We ran HSE03+SOC on Ag₄Au₅Zn (space group P2/m) and found that its average DOS within approximately ±0.2 eV of the Fermi level is 0.259 states/eV per atom.
When Ta7Mo (space group I4/mmm) (+1.5% biaxial strain in the (001) plane, other dimensions held) is calculated with TM, the average DOS within approximately ±0.2 eV of the Fermi level is 1.222 states/eV per atom, the strain-induced change in total energy is 10.64 meV atom⁻¹ and the average of the two in-plane principal stresses (tension taken as positive) is 6.411 GPa.
We ran MS2 on Zr₃PtNiMnAl₃ (space group P6̄) (remark: doubtful) and found that its average DOS within approximately ±0.2 eV of the Fermi level is 0.631 states/eV per atom.
We ran PBEsol on Zr₃Se₅Te (space group R3) (biaxially strained by -3% in the (0001) plane) and found that its average DOS within approximately ±0.2 eV of the Fermi level is 0.156 states/eV per atom.
When Ni₄Ru₃Al (space group Pmmm) (biaxially strained by -1.5% in the (001) plane) is calculated with r2SCAN, the average DOS within approximately ±0.2 eV of the Fermi level is 1.082 states/eV per atom, the strain-induced change in total energy is 5.572 meV atom⁻¹ and the average of the two in-plane principal stresses (tension taken as positive) is -5.053 GPa.
When MoRh₂Co (space group Cmcm) is calculated with MN15-L (remark: doubtful), the average DOS within approximately ±0.2 eV of the Fermi level is 0.590 states/eV per atom, the spin polarization ratio near the Fermi energy is -4.69 % and the largest on-site spin moment is 1.908 Bohr magnetons.
We ran r2SCAN on La₄Te₃ (space group R3̄m) and found that its average DOS within approximately ±0.2 eV of the Fermi level is 0.934 states/eV per atom.
When AlCoF6 (space group R-3) is calculated with r2SCAN (remark: doubtful: the average over energy may be far from the value at the Fermi level itself, and can even change the other way), the average DOS within approximately ±0.2 eV of the Fermi level is 0.643 states/eV per atom.